Calculated properties

- gas-phase dissociative ionization e⁻ + TiCl3(OMe) → TiCl3⁺ + OCH3 + 2 e⁻: CCSD(T)//ωB97X-D3(BJ) (remark: not checked against measurements; some of this molecule's thresholds have a large triples correction) 0 K thermochemical threshold energy 13.17 eV
- zinc-blende SiGe in F-43m, interstitial Fe, an ordered alloy, charge +1, spin 3/2, about C3v symmetry, nucleus: Fe with 4 Si at 2.45 to 2.50 Å and 6 Ge at 2.77 to 2.85 Å, part of the defect and with the most spin: DD-PBE0 on HSE06 geometries (remark: transition-metal guests' couplings missed their lab check; the orbital term is left out, and may be large) ⁵⁷Fe isotropic HFC constant -12.7 MHz, anisotropic ⁵⁷Fe hyperfine coupling constant b (A∥ = a + 2b) 2.17 MHz
- the reaction SiHI3* → SiI3* + H* on Si-terminated TaSi2(10-12): harmonic transition-state theory on rev-vdW-DF2 (remark: this method missed its lab check on barriers) log₁₀ of the forward rate constant k_f (s⁻¹) at 200 °C 11.3, log₁₀ of the forward rate constant k_f (s⁻¹) at 300 °C 11.6, log₁₀ of the forward rate constant k_f (s⁻¹) at 400 °C 11.8, log₁₀(k_−1/s⁻¹), reverse step, per site with θ = 1 for each reacting adsorbate, T = 300 °C 0.9, log10 of the probability of reaction per surface impingement from the gas at 300 °C -0.3
- GaN(0001) with 75% of the surface Ga atoms terminated by OH and 25% by H2O, etch step *Ga + *OH + HF(g) + H2O(g) → *Ga-F + H2O(g) + H2O(g) (HF turning OH into H2O, with H2O as the proton's relay), periodic surface cell, 1.05 nm² in area: transition-state theory on HSE06-D3(BJ)//r2SCAN+rVV10 (remark: not checked against measurements; a barrierless path may exist; a lower path may exist; other bonds change too; the polar slab has an unscreened field; the products lie above the transition state; the surface is metastable, as it has a lower form) log10(k/s⁻¹) from the adsorbed state at 25 °C 4.3, log10(k/s⁻¹) from the adsorbed state at 250 °C 8.1, log10(k/s⁻¹) from the adsorbed state at 600 °C 10.1
- one O2 molecule on free-standing monolayer 1H-MoS2 with one S vacancy in the upper face: r2SCAN+rVV10 (remark: r2SCAN+rVV10 missed its lab check on the few such cases measured; the molecule can also react with the sheet) adsorption energy (in its physisorption well on the upper side, negative if bound) -0.168 eV
- hexagonal wurtzite GaN containing scandium on 41.7% of cation sites, arranged as whole columns along [0001], unstrained Ga28Sc20N48 supercell: DFT (LDA) (remark: the same calculation in r2SCAN+rVV10 missed its lab check) high-frequency dielectric constant perpendicular to the c axis 6.26, ε_∞ parallel to c 6.39
- clean Cu(111), ordered monolayer of the amine C18H39N (R-NH2 → RNH2*, R = octadecyl): r2SCAN+rVV10 on rev-vdW-DF2 geometries (remark: not checked against measurements; a small difference, which magnifies errors) ΔE per added molecule (3.64 → 4.55 molecules/nm², ΔE < 0 favorable) -1.8 eV, ΔE per added molecule (4.55 → 5.21 molecules/nm², ΔE < 0 favorable) -1.6 eV
- Al(CH3CH(CH2)CH3)3F adsorbed on Al-terminated Al3Ta(110): rev-vdW-DF2 (remark: this method missed its lab check) ΔE_f [Al(s), CH4(g), HF(g), H2(g) reference] 4.34 eV
- gas-phase dissociation ZrCl3(NSi2H6)⁺ → ZrCl3 + NSi2H6⁺ (rearranged): ωB97M-V//ωB97X-D3(BJ) (remark: not checked against measurements) E_diss at 0 K 0.82 eV
- wurtzite ZnO alloyed with Mg at 50% of the cation sites, (0001) film, -2% biaxial strain, one Zn24Mg24O48 SQS, single-domain: DFT-r2SCAN (remark: not checked against measurements) C11 214 GPa, C12 125 GPa, C13 106 GPa, C33 230 GPa, C44 40 GPa
- Br-terminated Si(111), reaction H2(g) + Br* → H* + HBr(g) (exchange with a surface group; the two bonds swap partners) at a surface Si atom, slab model with a 1.15 nm² lateral cell: HSE06-D3(BJ)//r2SCAN+rVV10 with a ωB97M-V cluster correction (remark: not checked against measurements; a higher saddle may lie on the way) E_a (relative to the adsorbed state) 1.68 eV, E_TS relative to separated reactants 2.46 eV, backward barrier from the adsorbed products 1.98 eV, E_a,overall incl. desorption (largest energy increase from any state to a later one) 2.46 eV
- aqueous [MoO2(O2)2]²⁻, roughly pentagonal pyramidal, singlet, ligand bound by 4 O; ligand, in any protonation state: peroxide: B3LYP-D4/C-PCM with no outer waters shortest Mo–O(ligand) bond length 1.945 angstrom, longest bond length from Mo to the ligand's O 2.067 Å, bond length R(Mo–O_oxo) 1.741 angstrom